DFT results

| crystal | space group | method | remark | ΔHf [eV per atom] |
|---|---|---|---|---|
| TiSnPtSe6 | P3m1, trigonal | rev-vdW-DF2 | - | -0.6 |
| Fe2Rh5Si | Pbam, orthorhombic | r2SCAN+rVV10 | - | -0.4 |
| WNbRu4Co2 | Pmm2 | SevenNet-0 (machine-learned potential) | - | -0.1 |
| C3H5As3O8 | Cmc21 | HSE06+D3(BJ) | - | -0.6 |
| FeRuCu2O8 | I-4, tetragonal | PBEsol | - | -0.6 |
| CrPt3Se8 | C2/m, monoclinic | OFR2 | doubtful: it includes the strain energy of another functional's geometry | -0.5 |
| Si4SO7 | R3, rhombohedral | BEEF-vdW | doubtful: it includes the strain energy of another functional's geometry | -1.8 |
| Zn2Sc2S2Se3 | P-3m1, trigonal | LDA | - | -1.0 |
| Rb2Ge2Se5 | P21/c | PBEsol | - | -0.7 |
| Zr4Pt4SiGe3 | Pm, monoclinic | r²SCAN | - | -1.1 |
| TiNi6Bi | P4/mmm | PBEsol | - | -0.2 |
| GeSb2S4 | R-3m, rhombohedral | PET-MAD-S 1.6 (machine-learned potential) | doubtful: it includes the strain energy of another functional's geometry | -0.1 |